Simulation summary

Calculations on Ca2ZnBiSb (space group Cmc21) with r²SCAN+rVV10 and r²SCAN (remark: signs depend on the cell's orientation) yield a piezoelectric stress coefficient (e15) of -0.08 C/m², a piezoelectric stress coefficient (e24) of -0.20 C/m², a piezoelectric stress coefficient (e31) of -0.31 C/m², a piezoelectric stress coefficient (e32) of -0.58 C/m² and a piezoelectric stress coefficient (e33) of 1.28 C/m².